{"compound": "third transition state in the aqueous cleavage of the Si-O bond of Si-OH at a corner of the cage Si4O6, whose other corners bear H (a cluster model of SiO2) by HF", "system": "3 further explicit waters, etchant at 1 mol/L, associative path; at this point: Si-O breaks", "method": "B3LYP-D4/C-PCM", "length of the Si–O bond to the leaving group [Å]": 2.530, "magnitude of the imaginary frequency ν‡ [cm-1]": 78}
{"compound": "second intermediate in the aqueous cleavage of the Si-O bond of Si(CH3)F2-OSiH3 (a cluster model of a low-k organosilicate) by H3PO4", "system": "3 further explicit waters, etchant at 1 mol/L, associative path; at this point: adduct", "method": "B3LYP-D4/C-PCM", "length of the Si–O bond to the leaving group [Å]": 2.028}